Simulation summary

r²SCAN gives Cs2AgSb (Cmcm) a density of 4.84 g/cm³, an energy relative to competing phases of -22 meV atom⁻¹ and an E<sub>coh</sub> per atom of 2.20 eV/atom.
r²SCAN predicts that TaMoC (P4/nmm, #129) has a density of 12.44 g/cm³, an E<sub>coh</sub> per atom of 7.53 eV/atom and a density of states at the Fermi level of 0.558 per eV per atom.
r²SCAN gives NbFeSi (Pnma, #62) a density of 7.06 g/cm³, an energy relative to competing phases of -54 meV atom⁻¹, an E<sub>coh</sub> per atom of 5.82 eV/atom and a density of states at the Fermi level of 0.59 per eV per atom.
r2SCAN+rVV10 gives IrWSe<sub>5</sub> (P-3, #147) a density of 8.20 g/cm³, an energy relative to competing phases of 99 meV atom⁻¹ and an E<sub>coh</sub> per atom of 4.57 eV/atom.